Simulation summary

## a-SiO₂ with a surface OH coverage of 4.1 per nm², reaction O-H* + Si(nPr)(OMe)3 → O-Si(nPr)(OMe)2* + MeOH (Si(nPr)(OMe)3 = trimethoxy(propyl)silane), A = 1.45 nm² per cell
optB88-vdW//r²SCAN+rVV10 results
remark: not checked against measurements; one patch of a glass that a learned potential made; the slab has a lower form
E(adsorbed products) − E(separated reactants): -1.44 eV
overall reaction energy, separated reactants to separated products: -1.02 eV
ΔE_des (gaseous product): 0.43 eV

## the gas-phase ligand exchange InF3 + AlCl3 → InClF2 + AlCl2F
ωB97X-D3(BJ) results
distance between the In and F atoms of the reacting bond in the first reactant: 1.92 angstrom
In–F Mayer bond order in the first reactant (reacting bond): 0.91
first reactant's Hirshfeld charge on indium: 0.99 e
r(Al-Cl) for the reacting bond of reactant 2: 2.07 angstrom
Mayer bond order (MBO) of the reactive Al–Cl bond in the second reactant: 1.27
q_Hirshfeld(Al) in reactant 2: 0.54 e

## amorphous 2:2:1 indium-gallium-zinc oxide, O atom (bonded to 2 In and 1 Zn; 3.12 Å from the defect) at interstitial H (charge -1; as a hydroxyl; nearest metals In at 2.5 Å, In at 2.7 Å, Ga at 2.8 Å, In at 2.8 Å and In at 2.9 Å)
HSE06 on r²SCAN geometries results
remark: such values missed their lab check; a learned potential made the glass; metals trap two of the electrons, and in HSE06 such forms are almost never as stable as charge +1
oxygen-17 quadrupolar coupling C_Q: 6.18 MHz

## gaseous VF4, name: vanadium tetrafluoride
ωB97X-D3(BJ) results
remark: a structure keeps a stray imaginary mode
zero point energy (ZPE): 0.244 eV
highest harmonic vibrational frequency: 824 1/cm

## the transition state in the aqueous oxidation of the Ge-H bond of GeH(SiH3)(OH)-H (a cluster model of SiGe) by peracetic acid, 3 further explicit waters, etchant at 1 mol/L, one-step oxidation; at this point: Ge-O forms, H-O forms, Ge-H breaks and O-O breaks
B3LYP-D4/C-PCM results
length of the Ge–H bond to the leaving group: 1.638 angstrom
imaginary frequency (absolute value): 831 1/cm
Ge···O distance for the bond being formed: 2.969 angstrom
angle between the forming bond and the leaving-group bond: 12 degrees

## H-terminated Ge(100)-(2×1), one H per dimer atom, etch step (*Ge)2(*GeH)GeH + H2O(g) → (*Ge)(*GeH)GeH(OH) + *GeH (H2O breaking the Ge-Ge back bond), surface area of 1.28 nm² per cell
ωB97M-V//r²SCAN+rVV10 results
remark: not checked against measurements
E_ads before reaction (negative = bound): -0.26 eV
product energy with respect to the separated reactants: 0.75 eV

## TaNCl₄(a) → TaCl₄(a) + N(a) step on an ε-TaN(101̄1) slab terminated by N
harmonic transition-state theory on RPBE//rev-vdW-DF2 results
remark: the barrier may be far too high, as the path may not begin at the reactant's lowest pose; only an estimate, as no saddle converged
log10(kf/s⁻¹) at 200 °C: 2.0
log10(kf/s⁻¹) at 300 °C: 3.7
log10(kf/s⁻¹) at 400 °C: 4.9
log10 kb (s⁻¹ per site, unit coverages) at 300 °C: -1.0

## rutile TiO2 with 2 Al for Ti and 1 O vacancy in 8 formula units, lowest arrangement found, (110) film clamped to the lattice of IrO2, space group Cm, the ideal rutile cell's axes a ≤ b, single domain at 0 K and fixed strain
PBEsol results
remark: the same calculation in r2SCAN+rVV10 missed its lab check; the cell is polar, so this may be a frozen ferroelectric's response; r2SCAN+rVV10 missed a lab check of how strain shifts anatase's soft mode; undoped rutile TiO2 comes out much too soft
out-of-plane ΔP at 1 MV/cm (softer polarity): 2.67 μC/cm²
out-of-plane energy storage density at 1 MV/cm (softer polarity): 1.36 J/cm³

## reaction Rh(chd)* → Rh(cyclo[CH2CHCHCHCHCH])* + H* on Rh(211), chd: 1,3-cyclohexadiene
rev-vdW-DF2 results
remark: this method puts whole depositions too far uphill
surface reaction energy ΔE, each adsorbate in its own cell: -0.44 eV

## B2 AgZn, relaxed using the r2SCAN functional
HSE06 + Boltzmann transport with a constant mean free path results
remark: the same calculation in r2SCAN missed its lab check; the mean Hall coefficient's sign depends on the scattering that is assumed
ordinary Hall coefficient for ωcτ ≪ 1 at 295 K (RH < 0 for electrons): 0.507 ×10⁻¹⁰ m³/C

## InGaZnO₄ (P2/m, monoclinic), substitutional selenium impurity at the oxygen site, ordered cation arrangement, at the O site with 2 Ga and 2 Zn nearest neighbours, mean distance 2.03 Å, net magnetization 1 μB in charge state +1 and 0 μB in charge state 0, metastable structure in charge state 0
r2SCAN results
remark: one charge is never the lowest (negative U); this method missed its lab check
(+/0) charge transition level above the VBM: 0.53 eV
(+/0) charge transition level below the CBM: 1.26 eV

## a shorted capacitor of polar (Pca21) Hf0.5Zr0.5O2 (111) between Ru(0001) electrodes, 6 cation planes thick, ordered alloy, hcp Ru strained to fit the film, abrupt single-domain model, polarization counted from cubic fluorite, with 1/2 O removed for each outermost cation at its top interface, at the bottom electrode
PBEsol with a finer k-mesh on r²SCAN+rVV10 geometries results
remark: the same calculation in r2SCAN+rVV10 missed its lab check; includes any change in the interface's bonding
ΔφBn on switching P from pointing toward the electrode to pointing away from it: -0.23 eV

## pair of neutral S and Tl atoms in vacuum, head-on impact, CM-frame energies, lowest electronic state obtained
scalar-relativistic CCSD(T) results
remark: not checked against measurements
minimum interatomic separation R_min in a collision at 300 eV: 0.849 angstrom
minimum interatomic separation R_min in a collision at 1000 eV: 0.610 angstrom

## bare Co(0001) surface, reaction Ru(EtCp)(NC4H4) → C11H12NRu* + H* (by C-H scission; Ru(EtCp)(NC4H4) = (ethylcyclopentadienyl)(pyrrolyl)ruthenium), A = 0.84 nm² per cell
r²SCAN+rVV10 results
remark: this method missed its lab check on barriers; a higher saddle may lie on the way; crowded by its periodic images
TS energy relative to separated reactants: -1.57 eV

## the gas-phase dissociative ionization e⁻ + PCl2(OEt) → PCl2⁺ + OEt + 2 e⁻
PBE0-D3(BJ)//ωB97X-D3(BJ) results
remark: not checked against measurements; a structure keeps a stray imaginary mode
thermodynamic threshold (T = 0 K): 12.21 eV

## V₂N (P3̄1m, trigonal), substitutional cobalt impurity at the nitrogen site, energetically preferred site among the inequivalent ones
PBEsol on r²SCAN geometries results
remark: not checked against measurements
heat of solution of cobalt (references: bulk Co, N₂): 5.59 eV